Calculated properties

PBEsol+DMFT gives ZrPd<sub>2</sub>Al (P6<sub>3</sub>/mmc, No. 194) a maximum dynamically screened moment of a d shell in the paramagnetic state of 0.000 μ_B, a largest instantaneous d-shell magnetic moment of 0.776 μ_B and an effective mass enhancement of 1.006. PBEsol+DMFT predicts that TiMnPtIn (F-43m) (on the lattice of TiMnPtAl) has a maximum dynamically screened moment of a d shell in the paramagnetic state of 0.369 μ_B, a largest instantaneous d-shell magnetic moment of 1.865 μ_B and an effective mass enhancement of 1.501. PBEsol+DMFT predicts that Ba<sub>3</sub>Mn<sub>2</sub>FeO<sub>9</sub> (P3m1, No. 156) (-1.5% isotropic strain within the (0001) plane) has a maximum dynamically screened moment of a d shell in the paramagnetic state of 3.736 μ_B and a largest instantaneous d-shell magnetic moment of 3.896 μ_B. PBEsol+DMFT predicts that Ni<sub>5</sub>LiP (P4/mmm, No. 123) has a maximum dynamically screened moment of a d shell in the paramagnetic state of 0.324 μ_B, a largest instantaneous d-shell magnetic moment of 0.994 μ_B and an effective mass enhancement of 1.690.